First-principles data

two-atom system of uncharged Sn and Pt in free space, interaction energy as a fraction of the bare internuclear repulsion, lowest state identified by scalar-relativistic r²SCAN (remark: not checked against measurements; lacks spin-orbit coupling, which matters here) => screening function (1.1 Å apart) 0.00392, screening function (1.2 Å apart) 0.00275, screening function (1.3 Å apart) 0.00192, screening function (1.4 Å apart) 0.00130, screening function (1.5 Å apart) 0.000849, screening function (1.6 Å apart) 0.000519
two-atom system of uncharged Ar and Y in free space, interaction energy as a fraction of the bare internuclear repulsion, lowest state identified by scalar-relativistic r²SCAN (remark: not checked against measurements) => screening function (0.25 Å apart) 0.190, screening function (0.3 Å apart) 0.150, screening function (0.35 Å apart) 0.122, screening function (0.4 Å apart) 0.0994, screening function (0.45 Å apart) 0.0795, screening function (0.5 Å apart) 0.0644
two-atom system of uncharged Cr and Ag in free space, interaction energy as a fraction of the bare internuclear repulsion, lowest state identified by scalar-relativistic r²SCAN (remark: not checked against measurements) => screening function (1.2 Å apart) 0.00399, screening function (1.3 Å apart) 0.00284, screening function (1.4 Å apart) 0.00197, screening function (1.5 Å apart) 0.00135, screening function (1.6 Å apart) 0.000909, screening function (1.8 Å apart) 0.000356
two-atom system of uncharged S and Pd in free space, interaction energy as a fraction of the bare internuclear repulsion, lowest state identified by scalar-relativistic r²SCAN (remark: not checked against measurements) => screening function (0.25 Å apart) 0.187, screening function (0.3 Å apart) 0.149, screening function (0.35 Å apart) 0.120, screening function (0.4 Å apart) 0.0962, screening function (0.45 Å apart) 0.0774, screening function (0.5 Å apart) 0.0632
two-atom system of uncharged H and Co in free space, interaction energy as a fraction of the bare internuclear repulsion, lowest state identified by scalar-relativistic r²SCAN (remark: not checked against measurements) => screening function (0.25 Å apart) 0.254, screening function (0.3 Å apart) 0.199
an isolated pair of neutral Na and Cs atoms, lowest electronic state found, the interaction energy over the bare nuclei's repulsion by scalar-relativistic r²SCAN (remark: not checked against measurements) => screening function (0.2 Å apart) 0.243, screening function (0.25 Å apart) 0.187, screening function (0.3 Å apart) 0.149, screening function (0.4 Å apart) 0.0983, screening function (0.45 Å apart) 0.0800, screening function (0.5 Å apart) 0.0660
two-atom system of uncharged Ni and Tc in free space, interaction energy as a fraction of the bare internuclear repulsion, lowest state identified by scalar-relativistic r²SCAN (remark: not checked against measurements; r2SCAN's free Tc atom has a configuration that isn't the lowest in CCSD(T)) => screening function (1.5 Å apart) 0.000583, screening function (1.6 Å apart) 0.000251, screening function (1.8 Å apart) -0.000132, screening function (2 Å apart) -0.000292
two-atom system of uncharged Ca and Te in free space, interaction energy as a fraction of the bare internuclear repulsion, lowest state identified by scalar-relativistic r²SCAN (remark: not checked against measurements) => screening function (0.25 Å apart) 0.178, screening function (0.3 Å apart) 0.140, screening function (0.35 Å apart) 0.110, screening function (0.4 Å apart) 0.0883, screening function (0.45 Å apart) 0.0723, screening function (0.5 Å apart) 0.0602